Calculated properties

The reaction [C7H17NO2Si]H* + Ru(EtCp)2 → [C7H17NO2Si]Ru(EtCp)* + EtCpH (Ru(EtCp)2 = bis(ethylcyclopentadienyl)ruthenium) at a full inhibitor layer of (3-aminopropyl)triethoxysilane (bound by APTES + H* → SiC7H18NO2* + C2H6O; 1.4 per nm²) on amorphous SiO₂ with 4.1×10¹⁴ OH/cm² (1.45 nm² cell) was studied in r2SCAN+rVV10 (remark: an unconfirmed saddle; one patch of a glass that a learned potential made; the slab has a lower form), where its reacting H···C separation at the transition state equals 1.23 Å, its reacting Ru···N separation at the transition state equals 2.09 Å, its reacting N···H separation at the transition state equals 1.54 Å, its minimum reacting Ru-C separation at the transition state among 5 equals 2.10 Å and its longest of the 5 reacting Ru–C distances at the transition state equals 3.08 Å.

Within r2SCAN+rVV10, the reaction N-H* + Ru(dmpd)2 → N-Ru(dmpd)* + Hdmpd (Ru(dmpd)2 = bis(2,4-dimethylpentadienyl)ruthenium) at a full inhibitor layer of acetic acid (bound by AcOH + NH2* → C2H3O2* + NH3; 4.3 per nm²) on amorphous Si₃N₄ with surface densities of 4.3 NH₂ and 4.3 NH per nm² (1.16 nm² cell) (remark: a spectator ligand has slipped on or left its metal; one patch of a glass that a learned potential made; the slab has a lower form) is found to have a reacting H···C separation at the transition state of 1.38 Å, a reacting Ru···N separation at the transition state of 2.32 Å, a reacting N···H separation at the transition state of 1.51 Å, a minimum reacting Ru-C separation at the transition state among 5 of 2.09 Å and a longest of the 5 reacting Ru–C distances at the transition state of 2.27 Å.